* ScPoBr (Pmmn): r2SCAN+D3(BJ) computed smallest direct gap 0.608 eV
* KHO (P21/c), (010) surface, 9.8 Å film: GGA-PBEsol computed smallest direct gap 2.974 eV
* BiGaO₃ (R3̄): HISS computed smallest direct gap 4.877 eV
* In4AlN5 (Cm): HSE computed smallest direct gap 1.136 eV
* FrLi₂As(010) slab (Pmmn), film thickness 7.0 Å: r2SCAN+D3(BJ)+SOC computed smallest direct gap 1.087 eV
* NaSnF₂Br (P2₁/m): HSE computed smallest direct gap 4.205 eV
* InAl₂B₂As₅(112̄0) slab (R3m), film thickness 7.6 Å: HISS computed smallest direct gap 1.900 eV
* cubic CaZrF6 (Fm-3m), (001) surface, 4.3 Å film: N12 computed smallest direct gap 6.226 eV
* NaH₃O₂ (Pbca), 2D slab, layer count 1: r2SCAN+D3(BJ)-ATM computed smallest direct gap 5.055 eV
* HfZrPtSe₆ (Cm), 2D slab, number of layers: 2: HSE12+SOC computed smallest direct gap 1.399 eV
* geikielite (MgTiO3) (R-3), (10-11) surface, 12.5 Å film: HSE computed smallest direct gap 5.205 eV; vs experiment: bulk MgTiO3 (R-3): band gap = 3.7 eV (298 K)
* ZnSb2 (P21/c), (001) surface, 12.9 Å film: r²SCAN (remark: doubtful: this method may have relaxed the cell to another structure than the given one) computed smallest direct gap 0.604 eV
* Cs₂HgClBr₃ (Immm): PBEsol+D3(BJ) computed smallest direct gap 2.174 eV
* YbBr₂(110) slab (Pbcn), film thickness 10.1 Å: HSE (remark: doubtful) computed smallest direct gap 3.090 eV
* NaBeSb(112̄0) slab (P6₃/mmc), film thickness 4.1 Å: HSE computed smallest direct gap 2.244 eV
* Cd₂HgTe₃ (Pmn2₁): sX-LDA computed smallest direct gap 0.627 eV
* LaInOSe₂(100) slab (P4/nmm), film thickness 8.2 Å: BLYP computed smallest direct gap 1.500 eV
* Rb₂Cd₂SSe₂(110) slab (C2/m), film thickness 8.1 Å: AM05 computed smallest direct gap 2.079 eV
* YScO3 (R-3), (10-11) surface, 13.6 Å film: HSE computed smallest direct gap 4.458 eV
* In3P2Sb (Cmc21): HSE computed smallest direct gap 0.606 eV
* Cd2HgSSe2 (P3m1), (11-20) surface, 6.4 Å film: r2SCAN+SOC computed smallest direct gap 1.565 eV
* Cd₂HgS₂Se(100) slab (Cmc2₁), film thickness 12.6 Å: HISS computed smallest direct gap 2.320 eV
* HgZnSe₂(110) slab (I4̄2d), film thickness 8.3 Å: N12-SX computed smallest direct gap 1.936 eV
* SrSn₂Te₃ (P3̄m1): LDA computed smallest direct gap 0.644 eV